crystal, case, functional, remark, segregation energy relative to a substitutional site in bulk MoSi₂ (negative = favorable segregation) [eV]
P-on-Mo substitution at the tetragonal-MoSi₂(110)/Ti(0001) coincidence interface, "substituting on the most open Mo site, one solute atom per 0.71 nm², matched at 4:9 surface cells, rotated by 0.1°, Ti strained by 2.8% and 2.5%", r²SCAN, "not checked against measurements; an idealized interface, with no sites tried inside the Ti", -5.23